Calculated properties

1. NbS₃Ti in #148: DFT (r2SCAN) shear modulus μ 52 GPa, tensile modulus 130 GPa
2. NiPdS3 in P21/m: r2SCAN+rVV10 shear modulus μ 16 GPa, tensile modulus 41 GPa
3. Na₃O₇W₂ in #36: DFT-PBEsol shear modulus μ 61 GPa, tensile modulus 153 GPa
4. Cd₂CuS₄Sb₂Se₂Tl in #31: DFT (r2SCAN) shear modulus μ 6 GPa, tensile modulus 14 GPa
5. AsSi₂ in #166: r2SCAN+rVV10 shear modulus μ 30 GPa, tensile modulus 72 GPa